{"formula": "bare Si(100), with buckled dimers (p(2×2))", "case": "Cl atom (bonded to Mo) of intact adsorbed MoO2Cl2, coverage 0.85 per nm²", "xc": "r2SCAN on r2SCAN+rVV10 geometries", "remark": "at best metastable, as a reacted form is lower", "ground-state Bader charge of Cl [e]": -0.47}
{"formula": "Si0.5Ge0.5(100)-(2×1), with one Cl on each dimer atom", "case": "C atom (in CH3; bonded to 3 H, and to Si of the surface) of reacted AlMe3 (split into C2H6AlCl (with Cl from the slab, on Cl) and CH3 (on Si)), coverage 0.82 per nm²", "xc": "r2SCAN+rVV10", "remark": "one random arrangement of the alloy; other products may be lower", "d_C-H [angstrom]": 1.09, "adsorbate–surface C–Si bond length [angstrom]": 1.86, "z coordinate relative to the highest non-hydrogen atom of the slab without adsorbate [angstrom]": -0.2}
{"formula": "Fe_Zr point defect in suspended monolayer 1T-ZrS₂", "xc": "dielectric-dependent range-separated hybrid r2SCAN", "remark": "the defect holds the carrier little better than the perfect sheet does; such values missed their lab check", "(1+/2+) CTL above the VBM [eV]": 0.15, "(1+/2+) CTL below the CBM [eV]": 2.70, "CTL (+2/+1) w.r.t. vacuum [eV]": -7.35}
{"formula": "amorphous multicomponent oxide with In, Ga and Zn cations in a mole ratio of 1:1:4", "case": "mean spectrum of 8 random O atoms, no defects, quench #5, broadening = 1 eV, energy calibrated to expt. ZnO peak", "xc": "LAK with a full core hole on r2SCAN geometries", "remark": "not checked against measurements; a learned potential made the glass", "maximum cross section σ_max of the sole O K-edge absorption peak [Mb]": 0.92}
{"formula": "Mo(PF3)6 adsorbed on Mo(110) precovered with 4.6 H per nm²", "case": "1.75 nm² cell", "xc": "RPBE//rev-vdW-DF2", "remark": "the same calculation in rev-vdW-DF2 missed its lab check on clean surfaces; a ligand is bound by another atom than usual; it binds differently on the clean surface", "shift in adsorption energy vs. the clean surface (positive if weaker) [eV]": 0.30}
{"formula": "dissociation of adsorbed Hf(CH₂) into adsorbed Hf and adsorbed CH₂ on Si-terminated HfSi(210) (axes b < c < a)", "xc": "r2SCAN+rVV10//rev-vdW-DF2", "remark": "the same calculation in rev-vdW-DF2 missed its lab check", "E_TS − E_IS, with the adsorbed reactant as initial state [eV]": 1.03}
{"formula": "the aqueous cleavage of the Si-Si bond of SiHF2-SiH3 (a cluster model of silicon) by F⁻ with NH4⁺", "case": "3 further explicit waters, etchant at 1 mol/L, its parts already together, associative path", "xc": "DLPNO-CCSD(T)/CBS//B3LYP-D4 plus ωB97M-V/SMD solvation", "remark": "this method missed its lab check", "ΔG(separated reactants → reactant complex) at 25 °C [kJ/mol]": 25.9, "Gibbs energy of the first transition state relative to the separated reactants (Si-F forms and Si-O forms, 25 °C) [kJ/mol]": 65.0, "Gibbs free energy of the first intermediate (adduct) relative to the separated reactants at 25 °C [kJ/mol]": 26.3, "G_rel of the second TS (Si–Si bond rupture, 25 °C, zero at the isolated reactants) [kJ/mol]": 65.5, "free energy of intermediate 2, with the bond cleaved and a new group on the centre, relative to the isolated reactants at 25 °C [kJ/mol]": 45.3, "product-complex free energy at 25 °C, referenced to the free reactants [kJ/mol]": -131.5}
{"formula": "amorphous indium gallium zinc oxide (In:Ga:Zn = 3:2:1 in atomic ratio) with interstitial oxygen", "case": "at a site where it rests at charge 0 as a peroxide ion, with O bonded to Ga at 1.89 Å, Ga at 2.06 Å, and O bonded to Ga at 2.08 Å, In at 2.15 Å, In at 2.34 Å", "xc": "DFT-HSE06", "remark": "a learned potential made the glass; not checked against measurements, and a related check on crystals missed; a single hole may be bound too weakly; one site in one model", "(1-/0) CTL below the CBM [eV]": 0.49, "(2-/1-) CTL below the CBM [eV]": 1.31, "(2-/1-) CTL above the VBM [eV]": 1.23}
{"formula": "monoclinic zirconia", "sg": "P2₁/c, monoclinic", "case": "complex of Ti at the Zr position and interstitial O, charge -1, spin 1/2, about C1 symmetry, nucleus: O with 3 Zr at 2.06 to 2.12 Å, 4.46 Å from the atom with the most spin", "xc": "DD-PBE0 on HSE06 geometries", "remark": "this charge is never the stable one", "¹⁷O isotropic hyperfine coupling constant [MHz]": -5.25, "anisotropic part b of the ¹⁷O hyperfine interaction (A∥ = a_iso + 2b) [MHz]": -3.31, "electric quadrupole interaction constant eQV_zz/h of O-17 [MHz]": -0.77, "spin density integrated over the atom's Voronoi cell [electrons]": 0.019}
{"formula": "bare (0001)-oriented ruthenium surface", "case": "ordered monolayer of the phosphonic acid C10H6F17O3P (R-PO(OH)2 → RPO3H* + ½ H2, R = 1H,1H,2H,2H-perfluorodecyl), areal density 2.65 nm⁻², 1-molecule supercell", "xc": "optB88-vdW on rev-vdW-DF2 geometries", "remark": "not checked against measurements", "ΔE_rxn per molecule (vs uncoated surface + gas, negative if favourable) [eV]": -2.95}
{"formula": "Cu (copper)", "sg": "Fm3̄m, cubic", "case": "substitutional-interstitial Co-C pair (Co on the Cu site), periodic simulation cell of 108 sites", "xc": "PBEsol on rescaled r2SCAN geometries", "remark": "not checked against measurements; the functionals find different magnetic states", "E_b of the most stable configuration found (E_b > 0 for attraction) [eV]": 1.001}
{"formula": "Pd₂Si (palladium silicide)", "sg": "P6̄2m, hexagonal", "case": "Ir interstitial migration", "xc": "DFT-r2SCAN", "remark": "not checked against measurements", "energy cost of the true interstitial over the most stable form, where it replaces a host atom on its site [eV]": 0.31}
{"formula": "reaction [Ta(C₅H₇O₂)(OH)₄] + C₅H₈O₂ ⇌ [TaO(C₅H₇O₂)₂(OH)] + 2 H₂O in aqueous solution", "case": "ligand, in any protonation state: acetylacetonate", "xc": "ωB97M-V/SMD//B3LYP-D4 with no outer waters", "remark": "not checked against measurements, and ωB97M-V/SMD's mean absolute error on binding constants is 9.3 log units", "log10 equilibrium constant (25 °C)": 1.3, "standard Gibbs energy of reaction (Δ_rG°) at 25 °C [kJ/mol]": -7.2}
{"formula": "amorphous gallium-zinc oxide (1:1 Ga:Zn)", "case": "Zn atom (bonded to 3 O; to 4 O without the defect; 2.53 Å from the defect) at an O vacancy (charge 0; the missing O was bonded to 2 Ga and 1 Zn; nearest metals Ga at 1.5 Å, Ga at 1.7 Å, Zn at 2.5 Å, Ga at 3.5 Å and Ga at 3.8 Å)", "xc": "DFT-r2SCAN", "remark": "not checked against measurements; a learned potential made the glass; with the core hole its sign may differ", "initial-state Zn 1s core-level shift (CLS) from the mean Zn binding energy in the defect-free film [eV]": 0.97, "initial-state chemical shift of the Zn 1s XPS binding energy from the same atom's defect-free value [eV]": 1.02}
{"formula": "amorphous multicomponent oxide with In, Ga and Zn cations in a mole ratio of 2:1:1", "case": "O atom (of a hydroxyl; neighbours Ga at 1.94 Å (which has 4 O), Zn at 2.19 Å (5 O), Zn at 2.31 Å (4 O); H at 0.973 Å; 0.97 Å from the defect) at interstitial H (charge +1; as a hydroxyl; nearest metals Zn at 2.4 Å, Ga at 2.5 Å, In at 2.7 Å, Zn at 2.8 Å and Ga at 3.1 Å), broadening of 1 eV, energy axis shifted so the ZnO peak matches experiment", "xc": "LAK with a full core hole on r2SCAN geometries", "remark": "not checked against measurements; a learned potential made the glass", "maximum cross section σ_max of the sole O K-edge absorption peak [Mb]": 1.95}
{"formula": "clean (0001) surface of β-Si₃N₄", "case": "C atom (in C5MoO5; bonded to O and Mo; one of 3 alike) of reacted Mo(CO)6 (split into C5MoO5 (on N and Si) and CO (on N and Si)), surface coverage 0.67 nm⁻²", "xc": "r2SCAN on r2SCAN+rVV10 geometries", "remark": "the surface is metastable, as it has a lower form; other products may be lower", "ground-state Bader charge of C [e]": 0.93, "net Bader charge of the core-ionized carbon atom, core-hole charge included [e]": 0.33, "adsorbate's uptake of Bader electrons in response to core ionisation (overstates the charge transfer)": 0.43, "range of initial-state C 1s core-level shifts among like atoms (max − min) [eV]": 0.23}
{"formula": "amorphous multicomponent oxide with In, Ga and Zn cations in a mole ratio of 10:1:1", "case": "O atom (bonded to 3 In and 1 Zn; 2.88 Å from the defect) at an O vacancy with one H 2.5 Å away (charge -1; as H on metal; the missing O was bonded to 3 In and 1 Ga; the metals nearest to the vacant site are Ga at 1.6 Å, In at 2.1 Å, In at 2.2 Å, In at 2.4 Å and In at 3.6 Å)", "xc": "DFT-r2SCAN", "remark": "not checked against measurements; a learned potential made the glass; the structure isn't a minimum in HSE06; metals trap two of the electrons, and in HSE06 such forms are almost never as stable as charge +1; without the cell's charged background, about 0.2 eV higher per unit of positive charge; with the core hole its sign may differ", "initial-state O 1s core-level shift (CLS) from the mean O binding energy in the defect-free film [eV]": 0.42, "initial-state chemical shift of the O 1s XPS binding energy from the same atom's defect-free value [eV]": -0.05}
{"formula": "wurtzite AlN", "sg": "P63mc", "case": "C on N's site next to Hf on Al's site, charge -1, spin 1/2, about Cs symmetry, nucleus: Al with 1 C at 1.90 Å and 3 N at 1.90 to 1.91 Å, 3.22 Å from the atom with the most spin", "xc": "DD-PBE0 on HSE06 geometries", "²⁷Al C_Q [MHz]": -7.27, "spin density integrated over the atom's Voronoi cell [electrons]": 0.006}
{"formula": "amorphous indium-gallium oxide (2:1 In:Ga)", "case": "18 O atoms (those within 4 Å of the defect) at an O vacancy holding two H (charge 0; as two H on metals; the missing O was bonded to 2 In and 1 Ga; nearest metals Ga at 1.9 Å, In at 2.0 Å, In at 2.1 Å, In at 3.4 Å and In at 3.8 Å)", "xc": "DFT-r2SCAN", "remark": "not checked against measurements; a learned potential made the glass; the structure isn't a minimum in HSE06; includes a lasting rearrangement of the glass", "mean O 1s ΔBE (initial state, same atoms, defective minus defect-free) [eV]": -0.11}
{"formula": "Mo/o-HfO₂/Mo stack in short circuit ((001)-oriented Pca2_1 film, (110)-oriented metal)", "case": "8 cation planes thick, bcc Mo strained to fit the film, abrupt single-domain model, polarization counted from cubic fluorite, with 1/2 H added for each outermost cation at its top interface, polarized toward the top interface", "xc": "LDA on r2SCAN+rVV10 geometries", "remark": "not checked against measurements", "out-of-plane electric field E_z inside the film (negative if antiparallel to P) [MV/cm]": 1.8}
{"formula": "amorphous multicomponent oxide with In, Ga and Zn cations in a mole ratio of 1:4:1", "case": "Ga atom (bonded to 4 O; to 5 O without the defect; 2.27 Å from the defect) at an O vacancy (charge 0; the missing O was bonded to 3 Ga; nearest metals Ga at 2.2 Å, Ga at 2.3 Å, Ga at 2.3 Å, Zn at 2.8 Å and Ga at 3.1 Å)", "xc": "DFT-r2SCAN", "remark": "not checked against measurements; a learned potential made the glass; includes a lasting rearrangement of the glass; with the core hole its sign may differ", "initial-state Ga 1s core-level shift (CLS) from the mean Ga binding energy in the defect-free film [eV]": 0.00, "initial-state chemical shift of the Ga 1s XPS binding energy from the same atom's defect-free value [eV]": 0.04}
{"formula": "rhombohedral Bi2Se3", "sg": "R-3m", "case": "interstitial Ti", "xc": "r2SCAN+rVV10 with HSE06 band edges", "remark": "a lower state may be missing; a further charge may be stable; this method missed its lab check", "lowest thermodynamically stable charge state [e]": 1}
{"formula": "bare CoSi2(111), ending in a Si-Co-Si trilayer", "case": "ordered monolayer of the thiol C8H18S (R-SH → RS* + ½ H2, R = octyl), 5.47 molecules per nm², 2 per cell", "xc": "BEEF-vdW on rev-vdW-DF2 geometries", "remark": "this kind of calculation missed its lab check; such changes were mostly too negative", "WF shift vs. uncoated substrate [eV]": -2.33}
{"formula": "hexagonal lanthanum oxide", "case": "complex of Al at the La position and a missing O atom, charge +1, spin 1/2, on the O site with 6 La at a mean 2.73 Å, about Cs symmetry, nucleus: La with 6 O at 2.34 to 2.77 Å, 3.89 Å from the atom with the most spin, mean of 2 alike", "xc": "DD-PBE0 on HSE06 geometries", "spin density integrated over the atom's Voronoi cell [electrons]": 0.150}